{"formula": "polar orthorhombic (space group No. 29) ZrO2 with Sr on 3.12% of cation sites, compensating V_O on 1.56% and uncompensated V_O on 1.56% of O sites", "case": "cell and ions relaxed to zero stress, single Zr31SrO62 SQS cell, single-domain state, 1 along the long axis, 3 along P measured from the fluorite phase", "xc": "HSE06", "remark": "not checked against measurements", "d33 piezoelectric coefficient [pm/V]": -1.9, "d31 piezoelectric coefficient [pm/V]": -3.1, "d32 piezoelectric coefficient [pm/V]": -2.8, "d15 piezoelectric coefficient [pm/V]": -3.5, "d24 piezoelectric coefficient [pm/V]": 7.3, "d33,f piezo coefficient of a clamped thin film (c-axis direction) [pm/V]": -3.62}
{"formula": "w-GaN:Cr with Cr at 4.17% of cation sites", "case": "zero stress, single Ga46Cr2N48 SQS, monodomain state", "xc": "r2SCAN", "remark": "the same calculation in r2SCAN+rVV10 missed its lab check; the gap is narrow, which makes responses unsure; uncertain, as one strain is very soft", "d33 piezoelectric coefficient [pm/V]": 2.8, "d31 piezoelectric coefficient [pm/V]": -1.4, "d15 piezoelectric coefficient [pm/V]": -2.4}
{"formula": "polar orthorhombic (Pca21) HfO2 with Y on 6.25% of the cation sites and P on 6.25% of the cation sites", "case": "cell and ions relaxed to zero stress, single Hf28Y2P2O64 SQS cell, single-domain state, 1 along the long axis, 3 along P measured from the fluorite phase", "xc": "LDA", "remark": "not checked against measurements", "d33 piezoelectric coefficient [pm/V]": -5.6, "d31 piezoelectric coefficient [pm/V]": 4.8, "d32 piezoelectric coefficient [pm/V]": -5.3, "d15 piezoelectric coefficient [pm/V]": -3.2, "d24 piezoelectric coefficient [pm/V]": 12.8, "d33,f piezo coefficient of a clamped thin film (c-axis direction) [pm/V]": -5.72}
{"formula": "w-ZnS:Ca with Ca at 25% of cation sites", "case": "zero stress, single Zn36Ca12S48 SQS, monodomain state", "xc": "r2SCAN", "remark": "not checked against measurements; uncertain, as one strain is very soft", "d33 piezoelectric coefficient [pm/V]": 21.7, "d31 piezoelectric coefficient [pm/V]": -10.6, "d15 piezoelectric coefficient [pm/V]": -11.9}
{"formula": "polar orthorhombic (Pca21) Hf0.5Zr0.5O2 with La on 6.25% of the cation sites and W on 3.12% of the cation sites", "case": "cell and ions relaxed to zero stress, single Zr15Hf14La2WO64 SQS cell, single-domain state, 1 along the long axis, 3 along P measured from the fluorite phase", "xc": "HSE06", "remark": "not checked against measurements", "d33 piezoelectric coefficient [pm/V]": -2.5, "d31 piezoelectric coefficient [pm/V]": -14.8, "d32 piezoelectric coefficient [pm/V]": -1.8, "d15 piezoelectric coefficient [pm/V]": -8.9, "d24 piezoelectric coefficient [pm/V]": 3.9, "d33,f piezo coefficient of a clamped thin film (c-axis direction) [pm/V]": -5.36}
{"formula": "wurtzite ZnO with Li on 8.33% of the cation sites and Y on 8.33% of the cation sites", "case": "stress-free, one quasi-random Zn40Li4Y4O48 cell, single domain", "xc": "PBEsol", "remark": "the same calculation in r2SCAN+rVV10 missed its lab check", "d33 piezoelectric coefficient [pm/V]": 21.5, "d31 piezoelectric coefficient [pm/V]": -9.8, "d15 piezoelectric coefficient [pm/V]": -15.3, "d33,f piezo coefficient of a clamped thin film (c-axis direction) [pm/V]": 9.81}
{"formula": "Al,H-codoped polar orthorhombic HfO2 (Pca2₁) with Al on 6.25% of cation sites and H on 3.12% of anion sites", "case": "cell and ions relaxed to zero stress, single Hf30Al2O62H2 SQS cell, single-domain state, 1 along the long axis, 3 along P measured from the fluorite phase", "xc": "r2SCAN", "remark": "not checked against measurements", "d33 piezoelectric coefficient [pm/V]": -2.4, "d31 piezoelectric coefficient [pm/V]": -4.2, "d32 piezoelectric coefficient [pm/V]": -1.5, "d15 piezoelectric coefficient [pm/V]": -4.7, "d24 piezoelectric coefficient [pm/V]": 6.4, "d33,f piezo coefficient of a clamped thin film (c-axis direction) [pm/V]": -4.04}
{"formula": "polar orthorhombic (Pca21) Hf0.5Zr0.5O2 with Ca on 3.12% of the cation sites and Ta on 6.25% of the cation sites", "case": "cell and ions relaxed to zero stress, single Zr15Hf14Ta2CaO64 SQS cell, single-domain state, 1 along the long axis, 3 along P measured from the fluorite phase", "xc": "r2SCAN", "remark": "not checked against measurements", "d33 piezoelectric coefficient [pm/V]": -1.6, "d31 piezoelectric coefficient [pm/V]": -4.2, "d32 piezoelectric coefficient [pm/V]": -2.2, "d15 piezoelectric coefficient [pm/V]": -3.3, "d24 piezoelectric coefficient [pm/V]": 8.2, "d33,f piezo coefficient of a clamped thin film (c-axis direction) [pm/V]": -3.47}
{"formula": "polar orthorhombic (Pca21) HfO2 with La on 12.5% of the cation sites, Si on 6.25% of the cation sites and compensating vacancies on 3.12% of the O sites", "case": "stress-free, one quasi-random Hf26La4Si2O62 cell, single domain, axis 1 the long one and 3 along the polarization as counted from fluorite", "xc": "LDA", "remark": "not checked against measurements", "d33 piezoelectric coefficient [pm/V]": -2.3, "d31 piezoelectric coefficient [pm/V]": 4.9, "d32 piezoelectric coefficient [pm/V]": -1.8, "d15 piezoelectric coefficient [pm/V]": 14.8, "d24 piezoelectric coefficient [pm/V]": 57.4, "d33,f piezo coefficient of a clamped thin film (c-axis direction) [pm/V]": -1.65}
{"formula": "polar orthorhombic (Pca21) HfO2 with Si on 6.25% of the cation sites and Ti on 6.25% of the cation sites", "case": "cell and ions relaxed to zero stress, single Hf28Si2Ti2O64 SQS cell, single-domain state, 1 along the long axis, 3 along P measured from the fluorite phase", "xc": "LDA", "remark": "not checked against measurements; the polar phase is strongly distorted; uncertain, as one strain is very soft", "d33 piezoelectric coefficient [pm/V]": -7.5, "d31 piezoelectric coefficient [pm/V]": -12.4, "d32 piezoelectric coefficient [pm/V]": 2.7, "d15 piezoelectric coefficient [pm/V]": -16.6, "d24 piezoelectric coefficient [pm/V]": 23.4}
{"formula": "polar orthorhombic (Pca21) Hf0.5Zr0.5O2 with Y on 6.25% of the cation sites and P on 6.25% of the cation sites", "case": "cell and ions relaxed to zero stress, single Hf14Zr14Y2P2O64 SQS cell, single-domain state, 1 along the long axis, 3 along P measured from the fluorite phase", "xc": "HSE06", "remark": "not checked against measurements; functionals disagree widely", "d33 piezoelectric coefficient [pm/V]": 1.1, "d33,f piezo coefficient of a clamped thin film (c-axis direction) [pm/V]": -3.52}
{"formula": "polar orthorhombic (Pca21) ZrO2 with Y on 6.25% of the cation sites and Mo on 3.12% of the cation sites", "case": "cell and ions relaxed to zero stress, single Zr29Y2MoO64 SQS cell, single-domain state, 1 along the long axis, 3 along P measured from the fluorite phase", "xc": "r2SCAN+rVV10", "remark": "not checked against measurements", "d33 piezoelectric coefficient [pm/V]": -3.0, "d31 piezoelectric coefficient [pm/V]": -4.3, "d32 piezoelectric coefficient [pm/V]": -3.4, "d15 piezoelectric coefficient [pm/V]": -3.5, "d24 piezoelectric coefficient [pm/V]": 9.2, "d33,f piezo coefficient of a clamped thin film (c-axis direction) [pm/V]": -5.27}
{"formula": "lanthanum- and gadolinium-doped Pca2_1 Hf0.5Zr0.5O2 with the two dopants on 6.25% and 6.25% of the cation sites respectively and 3.12% of the O sites vacant for charge compensation", "case": "cell and ions relaxed to zero stress, single Hf14Zr14La2Gd2O62 SQS cell, single-domain state, 1 along the long axis, 3 along P measured from the fluorite phase", "xc": "PBEsol", "remark": "not checked against measurements", "d33 piezoelectric coefficient [pm/V]": -1.7, "d31 piezoelectric coefficient [pm/V]": 0.1, "d32 piezoelectric coefficient [pm/V]": -2.2, "d15 piezoelectric coefficient [pm/V]": 2.6, "d24 piezoelectric coefficient [pm/V]": 10.5, "d33,f piezo coefficient of a clamped thin film (c-axis direction) [pm/V]": -2.49}
{"formula": "polar orthorhombic (Pca21) ZrO2 with Y on 6.25% of the cation sites and V on 6.25% of the cation sites", "case": "cell and ions relaxed to zero stress, single Zr28Y2V2O64 SQS cell, single-domain state, 1 along the long axis, 3 along P measured from the fluorite phase", "xc": "r2SCAN", "remark": "not checked against measurements; the polar phase is strongly distorted; uncertain, as one strain is very soft; functionals disagree widely", "d33 piezoelectric coefficient [pm/V]": -1.7}
{"formula": "wurtzite GaN with 8.33% Li and 16.7% Zr on the cation sublattice", "case": "zero stress, single Ga36Zr8Li4N48 SQS, monodomain state", "xc": "HSE06", "remark": "the same calculation in r2SCAN+rVV10 missed its lab check", "d33 piezoelectric coefficient [pm/V]": 9.6, "d31 piezoelectric coefficient [pm/V]": -3.4, "d15 piezoelectric coefficient [pm/V]": -3.5, "d33,f piezo coefficient of a clamped thin film (c-axis direction) [pm/V]": 6.80}
{"formula": "polar orthorhombic (Pca21) HfO2 with Se on 1.56% of the anion sites", "case": "stress-free, Hf32O63Se cell, single domain, axis 1 the long one and 3 along the polarization as counted from fluorite", "xc": "HSE06", "remark": "not checked against measurements", "d33 piezoelectric coefficient [pm/V]": -2.0, "d31 piezoelectric coefficient [pm/V]": -4.1, "d32 piezoelectric coefficient [pm/V]": -1.6, "d15 piezoelectric coefficient [pm/V]": -3.8, "d24 piezoelectric coefficient [pm/V]": 6.1, "d33,f piezo coefficient of a clamped thin film (c-axis direction) [pm/V]": -3.54}
{"formula": "polar orthorhombic (Pca21) Hf0.75Zr0.25O2 with Y on 12.5% of the cation sites and compensating vacancies on 3.12% of the O sites", "case": "cell and ions relaxed to zero stress, single Hf21Zr7Y4O62 SQS cell, single-domain state, 1 along the long axis, 3 along P measured from the fluorite phase", "xc": "r2SCAN", "remark": "not checked against measurements", "d33 piezoelectric coefficient [pm/V]": -0.7, "d31 piezoelectric coefficient [pm/V]": 0.4, "d32 piezoelectric coefficient [pm/V]": -2.7, "d15 piezoelectric coefficient [pm/V]": 2.1, "d24 piezoelectric coefficient [pm/V]": 8.6, "d33,f piezo coefficient of a clamped thin film (c-axis direction) [pm/V]": -1.46}
{"formula": "polar orthorhombic (space group No. 29) HfO2 with Sr on 3.12% of cation sites, compensating V_O on 1.56% and uncompensated V_O on 1.56% of O sites", "case": "cell and ions relaxed to zero stress, single Hf31SrO62 SQS cell, single-domain state, 1 along the long axis, 3 along P measured from the fluorite phase", "xc": "PBEsol", "remark": "not checked against measurements", "d33 piezoelectric coefficient [pm/V]": -2.5, "d31 piezoelectric coefficient [pm/V]": -1.9, "d32 piezoelectric coefficient [pm/V]": -2.3, "d15 piezoelectric coefficient [pm/V]": -2.2, "d24 piezoelectric coefficient [pm/V]": 7.4, "d33,f piezo coefficient of a clamped thin film (c-axis direction) [pm/V]": -3.83}
{"formula": "hexagonal wurtzite GaN having Ca on 18.8% of its cation sites and compensating vacancies on 6.25% of its N sites", "case": "zero stress, single Ga39Ca9N45 SQS, monodomain state", "xc": "r2SCAN+rVV10", "remark": "this method missed its lab check", "d33 piezoelectric coefficient [pm/V]": 6.9, "d31 piezoelectric coefficient [pm/V]": -3.1, "d15 piezoelectric coefficient [pm/V]": -5.3, "d33,f piezo coefficient of a clamped thin film (c-axis direction) [pm/V]": 4.72}
{"formula": "polar orthorhombic (Pca21) ZrO2 with Tb on 18.8% of the cation sites and compensating vacancies on 4.69% of the O sites", "case": "cell and ions relaxed to zero stress, single Zr26Tb6O61 SQS cell, single-domain state, 1 along the long axis, 3 along P measured from the fluorite phase", "xc": "r2SCAN+rVV10", "remark": "not checked against measurements; the polar phase is strongly distorted; a more distorted form of the stress-free polar phase is lower", "d33 piezoelectric coefficient [pm/V]": -1.0, "d31 piezoelectric coefficient [pm/V]": 3.0, "d32 piezoelectric coefficient [pm/V]": -1.9, "d15 piezoelectric coefficient [pm/V]": 3.8, "d24 piezoelectric coefficient [pm/V]": 12.6, "d33,f piezo coefficient of a clamped thin film (c-axis direction) [pm/V]": -0.88}